DFT results

At the rev-vdW-DF2 level, the band of the Si-O stretch of O bonded to Hf and Si (mixed with the bend of OH bonded to Hf and Si; the higher in wavenumber of 2 such; one mode per cell) at the reacting site after the step O-H* + O-Hf(OH)3* → (O)2Hf(OH)2* + H2O (earlier: HfCl4 binds at O-H and loses Cl as HCl, then H2O replaces the grafted group's Cl with OH, releasing HCl (three times)) on amorphous SiO2 with 4.1 OH/nm² (1.5 nm² cell) (remark: one small patch, and a learned potential made the glass; the product may have lower forms) shows a mean bond length ⟨r⟩ of the stretching bonds of 1.614 Å.